| compound | case | method | remark | result |
|---|---|---|---|---|
| Mo(110) with 0.5 ML O in threefold hollows, (2×1) | one impact of a neutral 15 eV Ar atom, incident along the normal, aimed at a point 0.1 Å from the highest atom, which is O, on a line that passes 0.10 Å from O 1.1 Å above the top and 1.65 Å from Mo at the top, slab at 0 K, at the moment of the greatest force on the projectile | r²SCAN molecular dynamics | one trajectory, not a mean | force on the projectile 17.0 eV/Å; distance from the projectile to the nearest O atom 1.73 Å; depth of the projectile (below the host's highest atom, negative above it) -2.42 Å; kinetic energy of the projectile 4.37 eV |
| amorphous SiO2 with 1.4 free OH per nm² | one impact of a neutral 5 eV Cl atom, incident along the normal, on a line that passes 0.34 Å from O 0.6 Å below the top and 1.46 Å from Si 1.2 Å below the top, slab at 0 K, at the moment of the greatest force on the projectile | r²SCAN molecular dynamics | one trajectory, not a mean; a learned potential made the glass | force on the projectile 8.0 eV/Å; distance from the projectile to the nearest O atom 1.82 Å; depth of the projectile (below the host's highest atom, negative above it) -0.96 Å |
| amorphous Al2O3 bearing F, in a rearranged configuration | one impact of a neutral 35 eV Ar atom, incident along the normal, on a line that passes 1.32 Å from F 0.7 Å above the top and 1.45 Å from Al 0.5 Å below the top, slab at 0 K, at the moment of the greatest force on the projectile | r²SCAN molecular dynamics | one trajectory, not a mean; a learned potential made the glass | force on the projectile 24.4 eV/Å; distance from the projectile to the nearest O atom 1.68 Å; depth of the projectile (below the host's highest atom, negative above it) -0.10 Å; kinetic energy of the projectile 14.02 eV |